Computed values

DFT-LDA gives In2H2O2SeS (Pm) (remark: doubtful: it includes the strain energy of another functional's geometry) a ΔE_mix vs. P21/m InHOSe and P21/m InHOS of 5.953 meV per atom.